DFT results

formula	space group	system	theory	result
bixbyite In2O3	Ia-3	interstitial Ni, charge +2, 2 unpaired electrons	r2SCAN	separation between the nickel atom and each of its 3 nearest oxygen atoms 2.08 Å; Ni–O stretching force constant for the 3 nearest O neighbors 3.0 eV/Å²; nickel–oxygen separation for the 4th to 6th closest neighbouring oxygen atoms 2.25 Å; Ni–O stretching force constant for the 4th to 6th nearest O atoms -0.1 eV/Å²; nearest-neighbor Ni–In distance 2.58 Å; Ni–In stretching force constant for the nearest In atom 5.7 eV/Å²
β-Ga2O3	C2/m	Ni on Ga's site, octahedral Ga site, charge +1	HSE06	separation between the nickel atom and each of its 3 nearest oxygen atoms 1.88 Å; Ni–O stretching force constant for the 3 nearest O neighbors 7.9 eV/Å²; 4th shortest Ni–O interatomic distance 1.88 Å; spring constant along the line from nickel to the 4th closest oxygen atom 7.4 eV/Å²; nickel–oxygen separation for the 5th to 6th closest neighbouring oxygen atoms 1.93 Å; Ni–O stretching force constant for the 5th to 6th nearest O atoms 5.0 eV/Å²